First-principles data

indium bismuthide in P4/nmm, tetragonal, (001) surface, 9.8-Å-thick slab
functional: revPBE
remark: doubtful: it includes the strain energy of another functional's geometry
surface energy: 0.07 J/m^2